Simulation summary

ωB97M-V/SMD//B3LYP-D4 run on 3rd TS of Hf-O scission in HfO2 wet etching (etchant H3PO4, water solvent, cluster model Hf(OH)3-OHf(OH)3), 1 further explicit water, etchant at 1 mol/L, a path on which the metal first binds the new group; at this point: Hf-O forms finished: Hf-O Wiberg bond order (bond to the leaving group) = 0.51, intrinsic atomic orbital charge on the central Hf = 1.81 e, intrinsic atomic orbital charge on the leaving O = -0.80 e, Hf-O Wiberg bond order (forming bond) = 0.07
RPBE ΔSCF on r2SCAN+rVV10 geometries run on adsorbate-free W(110), C atom (in C5H13O2Si; bonded to 2 H and 2 C) of reacted Si(nPr)(OMe)3 (split into C5H13O2Si (on W) and CH3O (on W)), adsorbate coverage of 0.67 per nm² (remark: its lab check passed, but had no case like this; other products may be lower; a charge-transfer final state, so the main line may lie higher) finished: core-level C 1s binding energy (from the Fermi level, calibrated to one measured line) = 285.02 eV
G0W0@ωB97X-D3(BJ)//ωB97X-D3(BJ) run on gaseous RuCl(CO), name: carbonylchlororuthenium (remark: not checked against measurements; a ground state's spin is unsure) finished: binding energy of occupied level 13 (counted from the highest, with levels of like energy grouped) = 35.5 eV
r2SCAN+rVV10 run on clean Si(001)-2×1, with its top layer of As, neutral Ga atom on Si's site, 2.36 nm² cell (remark: this method missed its lab check) finished: segregation energy from the ninth atomic layer to the second atomic layer (negative if favourable) = -0.46 eV, segregation energy from the ninth atomic layer to the third atomic layer (between the dimer rows) (negative if favourable) = -0.24 eV, segregation energy from the ninth atomic layer to the fourth atomic layer (between the dimer rows) (negative if favourable) = -0.12 eV, segregation energy from the ninth atomic layer to the fourth atomic layer (under a dimer row) (negative if favourable) = 0.14 eV, segregation energy from the ninth atomic layer to the sixth atomic layer (negative if favourable) = -0.01 eV
LAK on r2SCAN geometries run on amorphous In-Ga-Zn oxide (In:Ga:Zn = 1:3:2), O atom (bonded to 1 In and 2 Zn; 3.24 Å from the defect) at interstitial H (charge +1; as a hydroxyl; nearest metals Zn at 2.4 Å, In at 2.5 Å, Zn at 2.6 Å, Ga at 2.8 Å and Zn at 3.5 Å) (remark: such values missed their lab check; a learned potential made the glass; the sign means little, as η is near 1) finished: quadrupole coupling C_Q of ¹⁷O = -2.59 MHz
DFT-HSE06 run on O vacancy near the interface of amorphous Al2O3 on cubic bixbyite In2O3(001), z = 4.1 Å into a-Al2O3 (z = 0 at interface 2), bonding neighbors: 3 Al (remark: one site in one model; one charge is only metastable; this method missed its lab check; includes rebonding) finished: vertical level above valence band of bixbyite In2O3 (charge 0 to +1) = 1.72 eV, relaxation energy after the vertical transition (charge 0 to +1) = 2.12 eV, mass-weighted displacement ΔQ between the charge states (+1/0) = 4.8 amu^½ Å
HSE06 at r2SCAN's lattice run on wurtzite gallium nitride (P6_3mc), Ca_{Ga}-P_{N} complex, q = 0, C3v finished: mean distance from P to 3 Ga neighbours (for the defect's P) = 2.216 Å
PBE0-D3(BJ)/SMD//B3LYP-D4 run on Si–N bond cleavage by aqueous HF2⁻ in the silicon nitride cluster model Si(NHSiH3)(OH)2-NHSiH3, with 3 extra explicit water molecules and 1 M etchant, via an associative route (remark: this method missed its lab check) finished: Gibbs energy of the first intermediate relative to the separated reactants (adduct, 25 °C) = 32.9 kJ/mol, Gibbs energy of the second transition state relative to the separated reactants (2 H transfers, 25 °C) = 54.4 kJ/mol, Gibbs energy of the second intermediate relative to the separated reactants (adduct, 25 °C) = 11.1 kJ/mol, Gibbs energy of the third intermediate relative to the separated reactants (adduct, 25 °C) = 10.3 kJ/mol
DFT-HSE06 run on Pb_Te defect in a free-standing 2H-MoTe2 monolayer (remark: the defect holds the carrier little better than the perfect sheet does; such values missed their lab check) finished: transition level above valence band (-1/-2) = 1.72 eV, transition level below conduction band (-1/-2) = -0.15 eV, transition level relative to the vacuum level (-1/-2) = -3.50 eV
r2SCAN+rVV10//rev-vdW-DF2 run on reaction RhO(EtCp)* → RhO* + (EtCp)* on Rh(211) (remark: the same calculation in rev-vdW-DF2 missed its lab check; a bond is so stretched that an adsorbate may be little more than its pieces; the slab's lower magnetic state isn't used) finished: activation barrier from the adsorbed reactant = 0.41 eV
r2SCAN+rVV10 run on GaF3(01-12), fivefold site, reaction Ga* + 3 F* + 3 C2H6(g) → Ga vacancy + Ga(C2H5)3(g) + 3 HF(g) at a top Ga atom (originally bonded to 5 F), lateral cell area of 2.01 nm² (remark: this method missed its lab check on which materials etch) finished: overall reaction energy per atom removed = 7.96 eV
DFT-r2SCAN run on amorphous Ga-Zn-O with Ga:Zn = 1:5, Zn atom (bonded to 4 O; 3.73 Å from the defect) at an O vacancy (charge 0; the missing O was bonded to 4 Zn; nearest metals Zn at 1.6 Å, Zn at 1.7 Å, Zn at 1.7 Å, Zn at 2.0 Å and Zn at 3.1 Å) (remark: such values missed their lab check; a learned potential made the glass) finished: quadrupole coupling C_Q of ⁶⁷Zn = 13.7 MHz, field-gradient asymmetry η = 0.56
DFT-r2SCAN run on zinc at the Σ5 (310)[001] symmetric tilt grain boundary in fcc iridium, area per solute atom of 0.94 nm² (remark: not checked against measurements) finished: free-surface segregation energy from a substitutional site in bulk Ir (negative if bound) (solute at its most stable site on either fracture surface) = -1.44 eV
LAK on r2SCAN geometries run on amorphous In-Ga-Zn-O (In:Ga:Zn = 1:4:1), Ga atom (bonded to 4 O; 3.08 Å from the defect) at an O vacancy with one H 2.0 Å away (charge -1; as H on metal; the missing O was bonded to 1 In and 2 Ga; the metals nearest to the vacant site are Ga at 1.5 Å, In at 1.6 Å, Ga at 2.3 Å, Ga at 3.3 Å and Zn at 3.6 Å) (remark: such values missed their lab check; a learned potential made the glass; metals trap two of the electrons, and in HSE06 such forms are almost never as stable as charge +1) finished: quadrupole coupling C_Q of ⁷¹Ga = 20.1 MHz
DFT-r2SCAN run on Al8SbAs7 (F-43m), N on As's site, an ordered alloy, on the 24g site with 4 Al neighbours at a mean 2.47 Å finished: distance from the N atom to its nearest neighbour, Al (charge 0) = 2.02 Å, displacement of the N atom from the lattice site (charge 0) = 0.01 Å
r2SCAN on HSE06 geometries run on β-Ga2O3 (C2/m), C on O's site, charge -1, spin 1/2, on the O site with 3 Ga at a mean 1.87 Å, about Cs symmetry, nucleus: Ga with 1 C at 1.87 Å and 3 O at 1.87 to 1.91 Å, 1.87 Å from the atom with the most spin, mean of 2 alike finished: quadrupole coupling eQVzz/h of ⁶⁹Ga = -45.0 MHz, net spin on the atom (in its Voronoi cell) = 0.012 electrons